At the DFT-PBEsol level, B2 rhodium aluminide shows a cell volume per atom of 13 Å^3/atom.
At the DFT-PBEsol level, SnSc3 (P63/mmc, no. 194) shows a minimum optical phonon frequency ω_min at the Γ point (imaginary modes negative) of 104.2 cm^-1.